Ag [Fm-3m], (100) surface / r²SCAN / work function: 4.23 eV; vs observed: work function 4.36 eV (single crystal, (100) face, recommended from several methods)
PmAlSi [I4₁md, no. 109], (112) surface plane / r²SCAN / surface energy: 1.13 J/m²